Computed values

ωB97X-D3(BJ) run on gaseous RuH(NH2)(chd)(CO)2, chd: 1,3-cyclohexadiene finished: net dipole moment = 3.45 D
scalar-relativistic r2SCAN run on an isolated pair of neutral Rh and Hf atoms, lowest electronic state found, positive if the Hf end is positive finished: dipole moment with the atoms 1.4 Å apart = 0.52 D, dipole moment with the atoms 1.5 Å apart = 0.70 D, dipole moment with the atoms 1.6 Å apart = 1.10 D, dipole moment with the atoms 1.8 Å apart = 1.86 D, dipole moment with the atoms 2 Å apart = 2.31 D
scalar-relativistic r2SCAN run on isolated neutral Cd–Sn atom pair, lowest electronic state found, positive when Sn carries the partial positive charge finished: dipole moment with the atoms 2.4 Å apart = -1.86 D, dipole moment with the atoms 2.6 Å apart = -2.01 D
PBE0-D3(BJ) run on gaseous SnCl4(NH2Me) finished: permanent electric dipole moment = 6.27 D, energy of the highest-lying occupied molecular orbital = -8.67 eV, theoretical frontier orbital energy gap = 6.10 eV, vibrational zero-point energy = 191.6 kJ mol⁻¹, entropy at 298 K and standard pressure = 453 J/(mol K), harmonic wavenumber of the most intense infrared absorption = 373 cm-1
scalar-relativistic r2SCAN run on isolated neutral P–I atom pair, lowest electronic state found, positive when I carries the partial positive charge finished: dipole moment with the atoms 0.25 Å apart = 4.52 D, dipole moment with the atoms 0.3 Å apart = 1.84 D, dipole moment with the atoms 0.35 Å apart = -2.06 D, dipole moment with the atoms 0.4 Å apart = -1.32 D, dipole moment with the atoms 0.45 Å apart = -2.42 D, dipole moment with the atoms 0.5 Å apart = -2.77 D
scalar-relativistic r2SCAN run on an isolated pair of neutral Ru and Ir atoms, lowest electronic state found, positive if the Ir end is positive finished: dipole moment with the atoms 0.9 Å apart = -1.99 D, dipole moment with the atoms 1 Å apart = -2.09 D, dipole moment with the atoms 1.1 Å apart = -0.68 D, dipole moment with the atoms 1.2 Å apart = -0.46 D, dipole moment with the atoms 1.3 Å apart = -0.18 D, dipole moment with the atoms 1.4 Å apart = 0.10 D
scalar-relativistic r2SCAN run on isolated neutral B–Ir atom pair, lowest electronic state found, positive when Ir carries the partial positive charge finished: dipole moment with the atoms 0.2 Å apart = -1.96 D, dipole moment with the atoms 0.25 Å apart = -2.48 D, dipole moment with the atoms 0.3 Å apart = -3.13 D, dipole moment with the atoms 0.35 Å apart = -3.48 D, dipole moment with the atoms 0.4 Å apart = -3.35 D, dipole moment with the atoms 0.45 Å apart = -3.16 D
scalar-relativistic r2SCAN run on an isolated pair of neutral Mn and Bi atoms, lowest electronic state found, positive if the Bi end is positive finished: dipole moment with the atoms 0.35 Å apart = -1.58 D, dipole moment with the atoms 0.4 Å apart = 1.03 D, dipole moment with the atoms 0.45 Å apart = 2.51 D, dipole moment with the atoms 0.5 Å apart = 3.56 D, dipole moment with the atoms 0.6 Å apart = 3.87 D, dipole moment with the atoms 0.7 Å apart = 0.30 D
ωB97X-D3(BJ) run on gaseous Rh(cod)Cp, cod: 1,5-cyclooctadiene finished: net dipole moment = 0.19 D
PBE0-D3(BJ) run on gaseous SeH(OH) finished: permanent electric dipole moment = 1.47 D, energy of the highest-lying occupied molecular orbital = -6.90 eV, theoretical frontier orbital energy gap = 5.49 eV, vibrational zero-point energy = 55.8 kJ mol⁻¹, entropy at 298 K and standard pressure = 263 J/(mol K), harmonic wavenumber of the most intense infrared absorption = 3870 cm-1
PBE0-D3(BJ) run on gaseous [InH2(SH)]2 finished: permanent electric dipole moment = 1.31 D, energy of the highest-lying occupied molecular orbital = -7.86 eV, theoretical frontier orbital energy gap = 6.91 eV, vibrational zero-point energy = 118.2 kJ mol⁻¹, entropy at 298 K and standard pressure = 401 J/(mol K), harmonic wavenumber of the most intense infrared absorption = 1865 cm-1
ωB97M-V without VV10//ωB97X-D3(BJ) run on gaseous Co(CO)3, name: tricarbonylcobalt finished: net dipole moment = 0.01 D
PBE0-D3(BJ) run on gaseous GaMe2(NHMe) finished: permanent electric dipole moment = 0.18 D, energy of the highest-lying occupied molecular orbital = -6.37 eV, theoretical frontier orbital energy gap = 6.03 eV, vibrational zero-point energy = 329.7 kJ mol⁻¹, entropy at 298 K and standard pressure = 393 J/(mol K), harmonic wavenumber of the most intense infrared absorption = 2995 cm-1
PBE0-D3(BJ) run on gaseous TeMe(hmds), hmds: bis(trimethylsilyl)amido finished: permanent electric dipole moment = 0.79 D, energy of the highest-lying occupied molecular orbital = -5.85 eV, theoretical frontier orbital energy gap = 4.99 eV, vibrational zero-point energy = 697.0 kJ mol⁻¹, entropy at 298 K and standard pressure = 595 J/(mol K), harmonic wavenumber of the most intense infrared absorption = 983 cm-1
ωB97X-D3(BJ) run on gaseous BH2Br finished: net dipole moment = 0.66 D
PBE0-D3(BJ) run on gaseous CuCl(SMe2) finished: permanent electric dipole moment = 8.29 D, energy of the highest-lying occupied molecular orbital = -6.80 eV, theoretical frontier orbital energy gap = 5.96 eV, vibrational zero-point energy = 207.1 kJ mol⁻¹, entropy at 298 K and standard pressure = 379 J/(mol K), harmonic wavenumber of the most intense infrared absorption = 1464 cm-1